Simulation summary

Task: estimate the transition-state theory on ωB97M-V//r2SCAN+rVV10 result for the reaction O-[C8H11O2Si]* + Ru(EtCp)2 → O-Ru(EtCp)* + [C8H11O2Si]EtCp (Ru(EtCp)2 = bis(ethylcyclopentadienyl)ruthenium) at a full inhibitor layer of trimethoxy(phenyl)silane (bound by SiPh(OMe)3 + H* → SiC8H11O2* + CH4O; 2.1 per nm²) on amorphous SiO2 with 4.1×10¹⁴ OH/cm² (supercell area 1.45 nm², p_gas = 10 Pa) (remark: not checked against measurements; a higher saddle may lie on the way; from a constrained structure, not a true saddle; one patch of a glass that a learned potential made; the separated products may be too high; the slab has a lower form; with estimated vibrations).
Answer: log10 of the site-normalized net reaction rate in s⁻¹ at 150 °C, with competing channels neglected -41.5, log10 of the site-normalized net reaction rate in s⁻¹ at 250 °C, with competing channels neglected -34.0 and log10 of the site-normalized net reaction rate in s⁻¹ at 350 °C, with competing channels neglected -29.1

Task: estimate the transition-state theory on optB88-vdW//r2SCAN+rVV10 result for the reaction HfCl4 → HfCl3* + Cl* at a full inhibitor layer of diethyl sulfide (bound by Et2S → C2H5S* + C2H5*; 2.7 per nm²) on clean W(110) (supercell area 1.48 nm², p_gas = 10 Pa) (remark: not checked against measurements; from a constrained structure, not a true saddle; the product can fall back, so it assumes a further step that takes 1 s; the top may be a constrained point on the way into the layer; with estimated vibrations).
Answer: log10 of the site-normalized net reaction rate in s⁻¹ at 150 °C, with competing channels neglected -5.9, log10 of the site-normalized net reaction rate in s⁻¹ at 250 °C, with competing channels neglected -7.4 and log10 of the site-normalized net reaction rate in s⁻¹ at 350 °C, with competing channels neglected -8.5

Task: estimate the transition-state theory on r2SCAN+rVV10 result for the reaction PhSH → SH* + C6H5* (PhSH = benzenethiol) on TiN(100) (clean surface) (supercell area 1.16 nm², p_gas = 10 Pa) (remark: this method missed its lab check on sticking probabilities; the product can fall back, so it assumes a further step that takes 1 s; with estimated vibrations).
Answer: log10 of the site-normalized net reaction rate in s⁻¹ at 150 °C, with competing channels neglected 3.8, log10 of the site-normalized net reaction rate in s⁻¹ at 250 °C, with competing channels neglected 1.0, log10 of the site-normalized net reaction rate in s⁻¹ at 350 °C, with competing channels neglected -1.4 and log10 of the site-normalized net reaction rate in s⁻¹ at 450 °C, with competing channels neglected -3.1

Q: What does transition-state theory on rev-vdW-DF2//r2SCAN+rVV10 give for the reaction GeH4 → GeH3* + H* on Si0.5Ge0.5(100)-(2×1), with one Cl on each dimer atom (1.22 nm² cell, gas at 10 Pa) (remark: this method missed its lab check on sticking probabilities; one random arrangement of the alloy; the product can fall back, so it assumes a further step that takes 1 s; with estimated vibrations)?
A: The log10 of the site-normalized net reaction rate in s⁻¹ at 150 °C, with competing channels neglected is -17.0, the log10 of the site-normalized net reaction rate in s⁻¹ at 250 °C, with competing channels neglected is -15.8, the log10 of the site-normalized net reaction rate in s⁻¹ at 350 °C, with competing channels neglected is -15.2 and the log10 of the site-normalized net reaction rate in s⁻¹ at 450 °C, with competing channels neglected is -14.8.

Task: estimate the transition-state theory on r2SCAN+rVV10 result for the reaction [C2H5O]* + HfI4 → I* + [C2H5O]HfI3 at a full inhibitor layer of ethanol (bound by EtOH → C2H5O* + ½ H2; 5.7 per nm²) on clean Ru(0001) (supercell area 1.57 nm², p_gas = 10 Pa) (remark: not checked against measurements; a lower path may exist; from a constrained structure, not a true saddle; the separated products may be too high; the top may be a constrained point on the way into the layer; with estimated vibrations).
Answer: log10 of the site-normalized net reaction rate in s⁻¹ at 150 °C, with competing channels neglected -7.8, log10 of the site-normalized net reaction rate in s⁻¹ at 250 °C, with competing channels neglected -6.6 and log10 of the site-normalized net reaction rate in s⁻¹ at 350 °C, with competing channels neglected -5.7

Q: What does transition-state theory on r2SCAN+rVV10 give for the reaction SiH(NMe2)3 → SiH(NMe2)2* + NMe2* (SiH(NMe2)3 = tris(dimethylamino)silane) on clean Cu(111) (supercell area 0.88 nm², p_gas = 10 Pa) (remark: this method missed its lab check on sticking probabilities; the product can fall back, so it assumes a further step that takes 1 s; with estimated vibrations)?
A: The log10 of the site-normalized net reaction rate in s⁻¹ at 150 °C, with competing channels neglected is -4.3, the log10 of the site-normalized net reaction rate in s⁻¹ at 250 °C, with competing channels neglected is -6.5, the log10 of the site-normalized net reaction rate in s⁻¹ at 350 °C, with competing channels neglected is -8.0 and the log10 of the site-normalized net reaction rate in s⁻¹ at 450 °C, with competing channels neglected is -9.0.

Q: What does transition-state theory on r2SCAN+rVV10 give for the reaction O-H* + Hf(OtBu)4 → O-Hf(OtBu)3* + tBuOH (Hf(OtBu)4 = tetrakis(tert-butoxo)hafnium) at a full inhibitor layer of bis(dimethylamino)dimethylsilane (bound by SiMe2(NMe2)2 + H* → SiC4H12N* + C2H7N; 1.7 per nm²) on amorphous HfO2 with 6.7×10¹⁴ OH/cm² (supercell area 1.19 nm², p_gas = 10 Pa) (remark: not checked against measurements; a higher saddle may lie on the way; a surface atom is drawn up, over an unknown barrier; an unconfirmed saddle; crowded by its periodic images; one patch of a glass that a learned potential made; with estimated vibrations)?
A: The log10 of the site-normalized net reaction rate in s⁻¹ at 150 °C, with competing channels neglected is -12.3, the log10 of the site-normalized net reaction rate in s⁻¹ at 250 °C, with competing channels neglected is -10.8 and the log10 of the site-normalized net reaction rate in s⁻¹ at 350 °C, with competing channels neglected is -9.7.

Task: estimate the transition-state theory on r2SCAN+rVV10 result for the reaction Ru(EtCp)2 → C14H17Ru* + H* (by C-H scission; Ru(EtCp)2 = bis(ethylcyclopentadienyl)ruthenium) at a full inhibitor layer of acetic acid (bound by AcOH + OH* → C2H3O2* + H2O; 5.6 per nm²) on Cu2O(100) slab with 5.6 bridge-bonded OH per nm² (native Cu oxide model) (supercell area 1.43 nm², p_gas = 10 Pa) (remark: not checked against measurements; a higher saddle may lie on the way; other bonds change too; the product can fall back, so it assumes a further step that takes 1 s; with estimated vibrations).
Answer: log10 of the site-normalized net reaction rate in s⁻¹ at 150 °C, with competing channels neglected -29.6, log10 of the site-normalized net reaction rate in s⁻¹ at 250 °C, with competing channels neglected -26.6 and log10 of the site-normalized net reaction rate in s⁻¹ at 350 °C, with competing channels neglected -24.5

Task: estimate the transition-state theory on optB88-vdW//r2SCAN+rVV10 result for the reaction [C2H5O]* + Hf(NMe2)4 → NMe2* + [C2H5O]Hf(NMe2)3 (Hf(NMe2)4 = tetrakis(dimethylamido)hafnium) at a full inhibitor layer of ethanol (bound by EtOH + OH* → C2H5O* + H2O; 5.4 per nm²) on amorphous Al2O3 with 7.2 OH per nm² (1.11 nm² cell, gas at 10 Pa) (remark: not checked against measurements; from a constrained structure, not a true saddle; in the adsorbed product the ligand only bridges to the surface; one patch of a glass that a learned potential made; the products lie above the transition state; the separated products may be too high; the slab has a lower form; with estimated vibrations).
Answer: log10 of the site-normalized net reaction rate in s⁻¹ at 150 °C, with competing channels neglected -8.1, log10 of the site-normalized net reaction rate in s⁻¹ at 250 °C, with competing channels neglected -7.3 and log10 of the site-normalized net reaction rate in s⁻¹ at 350 °C, with competing channels neglected -7.0

Task: estimate the transition-state theory on optB88-vdW//r2SCAN+rVV10 result for the reaction N-H* + HfCp2Me2 → N-Hf(C5H5)Me2* + CpH (HfCp2Me2 = bis(cyclopentadienyl)dimethylhafnium) on amorphous Si3N4, surface groups: 4.3 NH2/nm² + 4.3 NH/nm² (supercell area 1.16 nm², p_gas = 10 Pa) (remark: r2SCAN+rVV10 missed its lab check on sticking probabilities; an approximate top, which may be no true saddle; its edge-sharing tetrahedra may be unusually reactive; one patch of a glass that a learned potential made; the slab has a lower form; with estimated vibrations).
Answer: log10 of the site-normalized net reaction rate in s⁻¹ at 150 °C, with competing channels neglected -12.7, log10 of the site-normalized net reaction rate in s⁻¹ at 250 °C, with competing channels neglected -10.7, log10 of the site-normalized net reaction rate in s⁻¹ at 350 °C, with competing channels neglected -9.3 and log10 of the site-normalized net reaction rate in s⁻¹ at 450 °C, with competing channels neglected -8.2

Q: What does transition-state theory on rev-vdW-DF2//r2SCAN+rVV10 give for the reaction O-H* + Ru(tmm)(CO)3 → O-Ru(CO)3(tmm·H)* (Ru(tmm)(CO)3 = tricarbonyl(trimethylenemethane)ruthenium) on wz-CoO(0001) with 5.7 bridging OH nm⁻², as a model of the native oxide on cobalt (supercell area 1.40 nm², p_gas = 10 Pa) (remark: this method missed its lab check on sticking probabilities; the product can fall back, so it assumes a further step that takes 1 s; the saddle may be that of another motion; this method nearly closes the oxide's gap; with estimated vibrations)?
A: The log10 of the site-normalized net reaction rate in s⁻¹ at 150 °C, with competing channels neglected is -10.7, the log10 of the site-normalized net reaction rate in s⁻¹ at 250 °C, with competing channels neglected is -11.3, the log10 of the site-normalized net reaction rate in s⁻¹ at 350 °C, with competing channels neglected is -11.7 and the log10 of the site-normalized net reaction rate in s⁻¹ at 450 °C, with competing channels neglected is -12.0.

Q: What does transition-state theory on r2SCAN+rVV10 give for the reaction [C6H6N]* + MoOCl4 → Cl* + [C6H6N]MoOCl3* at a full inhibitor layer of aniline (bound by aniline → C6H6N* + ½ H2; 2.6 per nm²) on clean Mo(110) (supercell area 1.54 nm², p_gas = 10 Pa) (remark: not checked against measurements; each molecule is taken to wait as the bound ion; the adsorbed precursor is ionized, so this holds only at about one per cell; the product can fall back, so it assumes a further step that takes 1 s; with estimated vibrations)?
A: The log10 of the site-normalized net reaction rate in s⁻¹ at 250 °C, with competing channels neglected is -11.5, the log10 of the site-normalized net reaction rate in s⁻¹ at 400 °C, with competing channels neglected is -9.1 and the log10 of the site-normalized net reaction rate in s⁻¹ at 550 °C, with competing channels neglected is -7.6.

Task: estimate the transition-state theory on HSE06-D3(BJ)//r2SCAN+rVV10 result for the reaction [C5H13O2Si]* + Ru(tmm)(CO)3 → [C5H13O2Si]Ru(tmm)(CO)2* + CO (Ru(tmm)(CO)3 = tricarbonyl(trimethylenemethane)ruthenium) at a full inhibitor layer of trimethoxy(propyl)silane (bound by Si(nPr)(OMe)3 + H* → SiC5H13O2* + CH4O; 1.6 per nm²), less one molecule per cell, on amorphous Ta2O5 with 4.7 OH per nm² (1.27 nm² cell, gas at 10 Pa) (remark: not checked against measurements; an unconfirmed saddle; one patch of a glass that a learned potential made; the slab has a lower form; with estimated vibrations).
Answer: log10 of the site-normalized net reaction rate in s⁻¹ at 150 °C, with competing channels neglected -17.1, log10 of the site-normalized net reaction rate in s⁻¹ at 250 °C, with competing channels neglected -14.0 and log10 of the site-normalized net reaction rate in s⁻¹ at 350 °C, with competing channels neglected -11.9

Task: estimate the transition-state theory on optB88-vdW//r2SCAN+rVV10 result for the reaction [C5H14NSi]* + HfCl4 → Cl* + [C5H14NSi]HfCl3* at a full inhibitor layer of (dimethylamino)trimethylsilane (bound by SiMe3(NMe2) → SiC5H14N* + ½ H2; 2.0 per nm²) on clean Co(0001) (supercell area 1.47 nm², p_gas = 10 Pa) (remark: not checked against measurements; from a constrained structure, not a true saddle; the rate leaves out the wait in a deeper state, so may be far too fast; the top may be a constrained point on the way into the layer; with estimated vibrations).
Answer: log10 of the site-normalized net reaction rate in s⁻¹ at 150 °C, with competing channels neglected 4.2, log10 of the site-normalized net reaction rate in s⁻¹ at 250 °C, with competing channels neglected 4.1 and log10 of the site-normalized net reaction rate in s⁻¹ at 350 °C, with competing channels neglected 2.1

Task: estimate the transition-state theory on optB88-vdW//r2SCAN+rVV10 result for the reaction MoOCl4 → MoOCl3* + Cl* on model native oxide of Mo: a-MoO3, 4.1 OH nm⁻² (supercell area 1.46 nm², p_gas = 10 Pa) (remark: r2SCAN+rVV10 missed its lab check on sticking probabilities; from a constrained structure, not a true saddle; one patch of a glass that a learned potential made; the product can fall back, so it assumes a further step that takes 1 s; with estimated vibrations).
Answer: log10 of the site-normalized net reaction rate in s⁻¹ at 150 °C, with competing channels neglected -2.1, log10 of the site-normalized net reaction rate in s⁻¹ at 250 °C, with competing channels neglected -4.4, log10 of the site-normalized net reaction rate in s⁻¹ at 350 °C, with competing channels neglected -5.9 and log10 of the site-normalized net reaction rate in s⁻¹ at 450 °C, with competing channels neglected -6.9